{"compound": "aq. reaction producing SiF3(OSiH3) + H2O from SiF3(SiH3) + H2O2", "system": "1 molar in pure water, molecules treated as undissociated, explicit solvent omitted", "method": "r2SCAN-D4/SMD//B3LYP-D4", "remark": "checked against only a few measurements", "free-energy change ΔG from reactants to products at 25 °C [kJ mol⁻¹]": -526.3}
{"compound": "reaction NiCp(NO)(g) + 4 Al(CH3)3(g) → NiAl3(s) + AlCp(g) + HCN(g) + CO(g) + 5/2 H2(g) + 10 CH3(g)", "method": "r2SCAN+rVV10//rev-vdW-DF2", "remark": "this method missed its lab check, putting depositions too far uphill", "ΔE_elec of reaction [eV]": 17.12, "ΔG at 200 °C with each gas at 1 bar [eV]": 9.36, "ΔG at 300 °C with each gas at 1 bar [eV]": 8.03, "ΔG at 400 °C with each gas at 1 bar [eV]": 6.70}
{"compound": "HfO2 (amorphous, bare surface)", "system": "tetrakis(ethylmethylamido)hafnium adsorbed, at a gas pressure of 10 Pa, in a 1.19 nm² simulation cell", "method": "transition-state theory on HSE06-D3(BJ)//r2SCAN+rVV10", "remark": "not checked against measurements; crowded by its periodic images; one patch of a glass that a learned potential made; the adsorbed molecule has a nearly broken bond", "log10 of the equilibrium fractional coverage by the intact molecule at 250 °C, ignoring reactions": 0.0}
{"compound": "gaseous CCl2", "system": "name: dichloromethylene", "method": "binary-encounter-Bethe (BEB) theory on Hartree-Fock orbitals with an ωB97M-V threshold", "remark": "not checked against measurements", "electron-impact total ionization cross section (TICS) at 100 eV [Å²]": 7.57, "electron-impact total ionization cross section (TICS) at 200 eV [Å²]": 5.93, "electron-impact total ionization cross section (TICS) at 500 eV [Å²]": 3.43, "electron-impact total ionization cross section (TICS) at 1000 eV [Å²]": 2.07}
{"compound": "C at the coincidence interface of Cu(111) with Ta-terminated rock-salt TaN(111)", "system": "one solute atom per 0.72 nm², matched at 13:9 surface cells, rotated by 13.9°, TaN strained by -2.3% and -2.3%", "method": "DFT (r2SCAN)", "remark": "not checked against measurements; an idealized interface, with no sites tried inside the TaN; the partner has distorted", "segregation energy at the most stable site, relative to an interstitial site in bulk Cu (negative = favorable segregation) [eV]": -2.07}
{"compound": "T1-Mo5Si3", "system": "r2SCAN lattice parameters and atomic positions", "method": "LAK + Boltzmann transport with a constant relaxation time", "remark": "the same calculation in r2SCAN missed its lab check on Hall coefficients for a constant mean free path", "low-field ordinary Hall constant at 295 K for a field applied along the a direction (positive if hole-like) [×10⁻¹⁰ m³/C]": -1.11, "ordinary weak-field Hall coefficient at 295 K with the field along the c axis (negative for electron-like carriers) [×10⁻¹⁰ m³/C]": 2.82, "orientationally averaged weak-field ordinary Hall coefficient at 295 K [×10⁻¹⁰ m³/C]": 0.202}
{"compound": "a-SiO2 with a surface OH coverage of 4.1 per nm²", "system": "SiH2I2 adsorbed, in-plane cell area 1.45 nm²", "method": "transition-state theory on HSE06-D3(BJ)//r2SCAN+rVV10", "remark": "not checked against measurements; one patch of a glass that a learned potential made; the slab has a lower form", "Arrhenius parameter Ea of molecular desorption at 250 °C [eV]": 0.85, "common logarithm of k_des in s⁻¹ for the molecularly adsorbed species leaving intact at 150 °C": 6.6, "common logarithm of k_des in s⁻¹ for the molecularly adsorbed species leaving intact at 250 °C": 8.5, "common logarithm of k_des in s⁻¹ for the molecularly adsorbed species leaving intact at 350 °C": 9.8, "common logarithm of k_des in s⁻¹ for the molecularly adsorbed species leaving intact at 450 °C": 10.7}
{"compound": "amorphous In-Ga-Zn oxide (In:Ga:Zn = 3:1:1)", "system": "O atom (bonded to 3 In; 3.54 Å from the defect) at an O vacancy (charge 0; the missing O was bonded to 3 In and 1 Ga; nearest metals Ga at 1.6 Å, In at 1.8 Å, In at 2.4 Å, In at 2.7 Å and In at 3.4 Å)", "method": "LAK on r2SCAN geometries", "remark": "such values missed their lab check; a learned potential made the glass", "C_Q(¹⁷O) [MHz]": 4.10}